Computed values

According to HSE06, Arᵢ migration in monoclinic O₂Zr in P2₁/c, #14 (path: the lowest for long-range travel within one plane, charge 0) (remark: not checked against measurements) has a lowest principal value of the migration dipole tensor, P_saddle − ⟨P_ground⟩ with the ground state averaged over its orientations (positive when it dilates the lattice) of -1.4 eV, an intermediate principal component of the activation elastic dipole, saddle point minus orientation-averaged ground state (positive if it expands the crystal) of 14.2 eV and a ΔP_max, largest principal elastic dipole of the transition state after subtracting the orientation-averaged ground-state dipole (positive for dilatation of the crystal) of 27.2 eV.